Formula; Case; Functional; Remark; XPS chemical shift of W 4f7/2 vs. W bonded to 6 F in WF₆(g) [eV]; Final-state term of ΔBE(W 4f7/2) vs. gas-phase WF₆ (reference W bonded to 6 F) [eV]
(101) surface of α-cristobalite SiO₂ with a single-silanol density of 4.9 nm⁻²; "W atom (in CH3F4W; bonded to 4 F and C, and to O of the surface) of the adsorbed product of the step O-WF5* + AlMe3 → O-WMeF4* + AlMe2F (earlier: WF6 binds at O-H and loses F as HF), coverage = 0.61/nm2"; r²SCAN ΔSCF on r²SCAN+rVV10 geometries; "not checked against measurements; the product may have lower forms; less sure, as electrons probably drifted into a level that the hole pulls down; less sure for a transition metal in a compound"; -2.80; -1.39